Calculated properties

Compound	Case	Functional	Remark	Core-level O 1s binding energy (from the vacuum level of the adsorbate-free surface, calibrated to one measured line) [eV]	Core-level O 1s binding-energy shift (relative to the substrate's own line) [eV]	Initial-state part of the O 1s shift (relative to the substrate's own line) [eV]	Final-state (screening) part of the O 1s shift (relative to the substrate's own line) [eV]
surface-hydroxylated (0001) α-Al2O3 (areal density of bridging OH = 15.3 nm⁻²)	surface O atom (bonded to H and 2 Al, and to Hf of the adsorbate; donating 2 H bonds to O; level with the adsorbate-free surface's top heavy atom) beside the adsorbed product of the step O-Hf(NEtMe)3* + H2O → O-Hf(NEtMe)2(OH)* + HNEtMe (earlier: Hf(NEtMe)4 binds at O-H and loses NEtMe as HNEtMe), θ = 0.73 nm⁻²	r2SCAN ΔSCF on r2SCAN+rVV10 geometries	its lab check passed, but had no case like this; the product may have lower forms	535.67	1.43	0.96	0.47